Simulation summary

substitutionally disordered FCC Ag0.833Al0.167
functional: r²SCAN
lattice constant a: 4.076 Å
mean Ag-Ag bond length: 2.897 Å
mean Ag-Al bond length: 2.843 Å
mean Al-Al bond length: 2.951 Å

bilayer of a-La2O3 on top of a-HfO2, O atom (bonded to 3 La at 2.30 to 2.35 Å; 6.3 Å into the amorphous La2O3 from the interface) in a stack
functional: HSE06 ΔSCF
remark: atoms' shifts narrowly missed their lab check; one small model of the interface
core-level O 1s binding-energy shift (relative to the mean line inside the amorphous La2O3): -0.26 eV

attack of H2SO4(aq) that breaks the Si–N bond of Si(OH)3-NH2 (a cluster representing silicon nitride), associative route in 1 M pre-associated etchant with 3 extra explicit solvent waters
functional: ωB97M-V/SMD//B3LYP-D4
remark: this method missed its lab check; in ωB97M-V/SMD it lies below a neighboring minimum, so is no barrier from that side
Gibbs energy of the first transition state relative to the separated reactants (Si-O forms and H transfer, 25 °C): -21.0 kJ/mol

SiH3(NMe2) adsorbed on bare monoclinic ZrO2(-111), molecular adsorbate, areal density 0.75 nm⁻²
functional: ωB97M-V//r²SCAN+rVV10
remark: not checked against measurements
adsorption energy (negative if bound): -1.81 eV

surface reaction Co(CO)2(NO)_ads → Co(CO)2_ads + NO_ads at the Co/Si-terminated (110) surface of CoSi2
functional: r²SCAN+rVV10//rev-vdW-DF2
remark: this method puts whole depositions too far uphill
reaction energy (each species adsorbed separately): -0.13 eV

low-density a-SiO2, one CH4 molecule, bottleneck of one cell, ring = 9 Si + 9 O, d(bottleneck center–nearest atom) = 2.6 Å in the unperturbed host, guest–host d_min = 2.38 Å for H···O
functional: r²SCAN+rVV10
remark: the glass is a bond-switching model
length of the hop over the barrier: 4.8 Å
largest net move of an atom of the glass in the hop over the barrier: 0.0 Å
barrier of that single hop from its shallower side (at coarser settings): 0.47 eV
barrier of that single hop from its deeper side (at coarser settings): 0.48 eV

gas-phase ion-pair formation e⁻ + HfEtCl → HfCl⁺ + C2H5⁻ + e⁻
functional: B2GP-PLYP-D3(BJ)//ωB97X-D3(BJ)
remark: not checked against measurements; the spin-orbit correction may lower a closed shell slightly too much
thermochemical threshold energy at 0 K: 10.26 eV

the transition state of the gas-phase silylation Ir(Me-amd)(CO)2 + SiH4 → Ir(SiH3)(CO)2 + HMe-amd, singlet path, step 2 of 2; HMe-amd: N,N'-dimethylacetamidine, Me-amd: N,N'-dimethylacetamidinate
functional: ωB97X-D3(BJ)
Ir-N distance (bond that the reaction breaks): 2.05 Å
Ir-N Mayer bond order (bond that the reaction breaks): 0.58
H-Si distance (bond that the reaction breaks): 2.03 Å
H-Si Mayer bond order (bond that the reaction breaks): 0.21
Ir-Si distance (bond that the reaction forms): 2.35 Å
Ir-Si Mayer bond order (bond that the reaction forms): 0.93

TiN (Fm-3m), Co on Ti's site, rich limits set by the pure elements or spontaneous vacancies, ignoring other compounds
functional: optB86b-vdW on r²SCAN geometries
remark: not checked against measurements
solution energy (Ti-rich, Co from bulk Co): 3.32 eV
solution energy (N-rich, Co from bulk Co): 0.81 eV

hexagonal gallium nitride, Ti-on-Ga substitution (Ti_Ga), charge +1, defect conc. 1E20 cm-3, w/o free-carrier scattering
functional: PBEsol (partly with r²SCAN force constants) + T-matrix and Boltzmann transport
remark: the same calculation in r2SCAN missed its lab check on dopants that give free carriers; the defect's scattering is probably a little low; from a small supercell, whose images affect the defect strongly
lattice thermal conductivity at 300 K (perpendicular to c): 170 W/(m K)
lattice thermal conductivity at 300 K (along c): 164 W/(m K)

Si(100)-(2×1), with one H on each dimer atom, band of the symmetric Hf-Cl stretch of Cl bonded to Hf (one mode per cell) at the reacting site after the step Si-H* + HfCl4 → Si-HfCl3* + HCl, 1.2 nm² cell
functional: rev-vdW-DF2
remark: not checked against measurements; the product may have lower forms
infrared intensity (per cell, field normal to the surface): 5.6 km/mol

gas-phase dissociation ZnCl(hfac)⁺ → ZnCl + hfac⁺ (rearranged), hfac: hexafluoroacetylacetonato
functional: ωB97M-V//ωB97X-D3(BJ)
remark: not checked against measurements
dissociation energy at 0 K: 4.23 eV